{"formula": "cubic tungsten trioxide", "case": "(001) in-plane biaxial strain of +0.8%", "xc": "PET-OMat-S (machine-learned potential)", "remark": "without LO-TO splitting", "top zone-centre optical mode [cm^-1]": 615}